Calculated properties

GaInZn2Sc2O8 in Cm, monoclinic; GGA-PBE (remark: doubtful: it includes the strain energy of another functional's geometry); excess enthalpy over a mechanical mixture of R3m ScZnInO4 and R3m ScZnGaO4: -3.309 meV/atom